{"compound": "rhombohedral iron palladium", "space_group": "R3̄m", "system": "(101̄0)-oriented surface, 6.3 Å film", "method": "AM05", "electronic density of states near the Fermi level (within about 0.2 eV) [states/eV per atom]": 0.865, "spin polarisation of the electronic states near the Fermi level [%]": -64.51, "largest local spin magnetic moment μ_spin [Bohr magnetons]": 3.148}
{"compound": "orthorhombic TaTi₃Si₄", "space_group": "Pmmm", "system": "tin replacing silicon (Sn_Si) (site 2 of 2), 12.5% Sn", "method": "optB88-vdW", "electronic density of states near the Fermi level (within about 0.4 eV) [states/eV per atom]": 0.597}
{"compound": "MgAg2La", "space_group": "Fm-3m", "system": "(110) surface, 7.6 Å film", "method": "PBEsol", "electron work function [eV]": 2.99}
{"compound": "monoclinic ScCu₂InO₄", "space_group": "C2/m", "method": "PBEsol", "remark": "doubtful", "hole conductivity effective mass (directional harmonic mean) [m0]": 3.259}
{"compound": "monoclinic Cr₂VTe₄", "space_group": "C2/m", "system": "(001)-oriented surface, 18.4 Å film", "method": "PBE", "surface energy γ [J/m2]": 0.78}
{"compound": "monoclinic TaPt₃S₂Se₆", "space_group": "Pm", "system": "neutral platinum vacancy (V_Pt) (next to 2 S and 4 Se), 36-atom cell, from the pure elements", "method": "optB88-vdW", "remark": "doubtful: it includes the strain energy of another functional's geometry", "defect formation enthalpy ΔHf [eV]": 2.44}
{"compound": "monoclinic HfZr₂Se₅Te", "space_group": "Cm", "system": "ultrathin sheet, 2 layers", "method": "PBE+rVV10L", "calculated VBM–CBM gap [eV]": 0.00}
{"compound": "rhombohedral Mg₂BeCd₂Te₅", "space_group": "R3m", "system": "(112̄0)-oriented surface, 9.0 Å film", "method": "r2SCAN+rVV10", "VBM depth below vacuum [eV]": 5.83}
{"compound": "monoclinic germanium telluride", "space_group": "Cm", "system": "neutral antisite germanium on the tellurium sublattice (Ge_Te), under -1.6% of biaxial strain in the (10-10) plane, 32-atom cell, Ge-rich", "method": "LDA", "defect formation enthalpy ΔHf [eV]": 1.33}
{"compound": "tetragonal TaNbRu₂", "space_group": "P4/mmm", "method": "r²SCAN", "volume per atom [Å^3/atom]": 15.9}
{"compound": "trigonal In₂SeS", "space_group": "P3m1", "system": "ultrathin sheet, 2 layers", "method": "HSE06", "conduction band minimum below the vacuum level [eV]": 4.17}
{"compound": "orthorhombic disilicon dinitride oxide", "space_group": "Cmc2₁", "system": "(010)-oriented surface, 5.5 Å film", "method": "PBE", "conduction band minimum below the vacuum level [eV]": 3.71}
{"compound": "orthorhombic RbNaLi₂O₂", "space_group": "Pmn2₁", "system": "(100)-oriented surface, 6.9 Å film", "method": "PBEsol", "conduction band minimum below the vacuum level [eV]": 1.47}
{"compound": "trigonal Bi₂Se", "space_group": "P3̄m1", "system": "tellurium replacing selenium (Te_Se) (6-fold site), 1 in 12", "method": "r²SCAN", "electronic density of states near the Fermi level (within about 0.4 eV) [states/eV per atom]": 0.564}
{"compound": "diaspore (HAlO2)", "space_group": "Pnma", "method": "HSE06@PBE", "calculated VBM–CBM gap [eV]": 7.85}
{"compound": "chalcopyrite-type zinc germanium phosphide", "method": "LDA", "calculated largest energy gap near the Fermi level [eV]": 1.094, "calculated energy of the lowest unoccupied state relative to the highest occupied state [eV]": 1.094, "experiment": "band gap = 2.2 eV"}